First-principles data

HSE06 predicts that a (110)-oriented surface of Sc3VRu4 in P4/mmm, tetragonal (6.6 Å slab) (remark: doubtful: it includes the strain energy of another functional's geometry) has a surface energy γ of 2.36 J m-2.
HSE12s predicts that a (10-10)-oriented surface of Ru3CuAl2 in P-3m1, trigonal (10.9 Å slab) has a work function φ of 4.82 eV.
PET-MAD-S 1.6 (machine-learned potential) predicts that a (10-10)-oriented surface of Rh2Pt7 in P-31m, trigonal (8.2 Å slab) has a surface energy γ of 2.21 J m-2.
r2SCAN+rVV10 gives chalcopyrite-type CuPN2 a calculated largest spacing between adjacent energy levels near the Fermi level of 2.109 eV and a calculated E_gap (HOMO-LUMO) of 2.109 eV.
r2SCAN predicts that a (100)-oriented surface of WTaAs3 in C2/m, monoclinic (5.5 Å slab) has a surface energy γ of 0.65 J m-2.
PBEsol predicts that a Sn-on-Mo substitution (site 2 of 3) in W3Mo3Cr2N8 in P3m1, trigonal (11.1% Sn doping) (remark: doubtful) has a N(E) within ~0.4 eV of EF of 0.440 states/eV per atom, a net spin magnetisation per cell of 0.002 μ_B and a largest on-site spin moment of 1.384 μ_B.
r2SCAN predicts that a neutral Ge-on-As antisite (5-fold site) in Sr2Cu4GeAs3 in P-4m2, tetragonal (30-site supercell, all Δμ = 0 relative to the elemental phases) has a formation enthalpy of 0.95 eV.
DD-RSH-CAM gives Ba3SrNb2O9 in P-3m1, trigonal a calculated largest spacing between adjacent energy levels near the Fermi level of 5.763 eV and a calculated E_gap (HOMO-LUMO) of 5.763 eV.
r2SCAN predicts that the (001) surface of EuVO4 in I41/a (11.3 Å film) has a largest on-site spin moment of 6.051 μ_B.
r2SCAN gives a N-on-O substitution (3-fold site) in BaNiSe2O8 in R-3, rhombohedral (on 1 of 32 sublattice sites) a net spin magnetisation per cell of 9 μ_B and a largest on-site spin moment of 1.756 μ_B.
LDA predicts that a Sn-on-Sb substitution in rocksalt NpSb (on 1 of 16 sublattice sites) (remark: doubtful: it includes the strain energy of another functional's geometry) has an energy of substitution of 1.22 eV.
vdW-DF-C09 predicts that a (101)-oriented surface of MnAu4Ag in P4/mmm, tetragonal (12.5 Å slab) (remark: not the ground state; doubtful) has a spin polarization near the Fermi level of -21.21 %.
HSE06 predicts that a neutral Sn vacancy in Rh2PtSn in P4/mmm, tetragonal (32-site supercell, all Δμ = 0 relative to the elemental phases) (remark: doubtful: it includes the strain energy of another functional's geometry) has a formation enthalpy of 4.40 eV.
AM05 gives a Ta-on-Nb substitution in YNbN2 in P63/mmc, hexagonal (on 1 of 8 sublattice sites) a N(E) within ~0.4 eV of EF of 0.032 states/eV per atom.
r2SCAN predicts that HgZn2SeTe2 in Pm, monoclinic has a ΔEf of -0.48 eV atom⁻¹.
SevenNet-l3i5 (machine-learned potential) gives ZrCr2Al4 in I4/mmm, tetragonal a Voigt–Reuss–Hill shear modulus of 57.25 GPa, an isotropic Young's modulus in the Voigt–Reuss–Hill (VRH) scheme of 149.8 GPa, a single-crystal elastic constant C11 of 199.3 GPa, a single-crystal elastic constant C12 of 123.4 GPa, a single-crystal elastic constant C13 of 68.51 GPa and a single-crystal elastic constant C33 of 252.2 GPa.
PBEsol predicts that a (110)-oriented surface of Ni2CuAl in Pmmm, orthorhombic (6.2 Å slab) has a surface energy γ of 1.88 J m-2.
r2SCAN+rVV10 gives a (101)-oriented surface of Pd2Ge in I4/mmm, tetragonal (13.3 Å slab) a work function φ of 4.57 eV.
mBEEF predicts that a neutral Bi-on-Tl antisite (site 1 of 2) in YTl2BiS4 in P2/m (32-atom cell, from the pure elements) (remark: doubtful: it includes the strain energy of another functional's geometry) has a formation enthalpy of 2.33 eV.
r2SCAN gives a (110)-oriented surface of Ta5WC6 in C2/m, monoclinic (8.9 Å slab) a calculated VBM–CBM gap of 0.00 eV.
PET-OMAD-S+D3(BJ) (machine-learned potential) predicts that a (001)-oriented surface of cubic CaZrF6 in Fm-3m, cubic (12.8 Å slab) has a surface energy γ of 0.36 J m-2.
r2SCAN gives Cu2RhTi3 in P4/mmm, tetragonal a net magnetic moment μ of 0.23 Bohr magnetons per atom.
PBEsol gives a Pb-on-Ga substitution in Hf5Ga in Cmmm, orthorhombic (on 1 of 6 sublattice sites) a N(E) within ~0.4 eV of EF of 1.010 states/eV per atom.
r2SCAN predicts that the (101) surface of MnRh5In4 in P4/mmm (9.3 Å film) has an average distance from each atom to its closest neighbor of 2.654 angstrom, an extent of the slab's atomic coordinates along the surface normal of 8.665 angstrom and a shortest interatomic distance d_min of 2.510 angstrom.
HSE06 predicts that an Ag-on-Cu substitution in SrNiCuSi in P-6m2, hexagonal (on 1 of 8 sublattice sites) (remark: doubtful: it includes the strain energy of another functional's geometry) has an energy of substitution of 0.61 eV.
GAM predicts that the (110) surface of Ta5W4Al in P4/mmm (9.2 Å film) (remark: doubtful: it includes the strain energy of another functional's geometry) has a surface energy γ of 3.38 J m-2.
PBEsol predicts that a (010)-oriented surface of Sc6SiTe5 in C2/m, monoclinic (6.1 Å slab) has a N(E) within ~0.2 eV of EF of 0.568 states/eV per atom.
r2SCAN gives an I-on-Te substitution (site 2 of 2) in La6GeTe3S2 in C2/m, monoclinic (on 1 of 9 sublattice sites) a cell length a of 7.574 angstrom, a unit cell dimension b of 13.09 angstrom, a cell parameter along the c axis of 7.869 angstrom, an avg. dopant–NN distance (6 neighbors) of 3.369 angstrom and an atomic volume change ΔΩ/Ω0 of 0.138 %.
r2SCAN predicts that Fe2PdPtTe8 in C2/m, monoclinic has a N(E) within ~0.4 eV of EF of 0.457 states/eV per atom, a spin polarization near the Fermi level of -24.54 % and a largest on-site spin moment of 1.374 μ_B.
rVV10 predicts that a Sc-on-Mo substitution (site 3 of 3) in TiMo3S7Te in P3m1, trigonal (on 1 of 9 sublattice sites) has a N(E) within ~0.4 eV of EF of 0.367 states/eV per atom, a spin polarization near the Fermi level of 14.26 %, a net spin magnetisation per cell of 1.722 μ_B and a largest on-site spin moment of 0.383 μ_B.
r2SCAN predicts that a neutral Mn vacancy (4-fold site) in Y3Mn3S8 in R-3m (28-atom cell) (remark: not the ground state) has a N(E) within ~0.4 eV of EF of 0.192 states/eV per atom, a spin polarization near the Fermi level of 93.12 %, a net spin magnetisation per cell of 21 μ_B and a largest on-site spin moment of 4.285 μ_B.
optB88-vdW gives a (010)-oriented surface of GaAlNSb in Cc, monoclinic (7.5 Å slab) an ionization potential (IP) of 4.59 eV.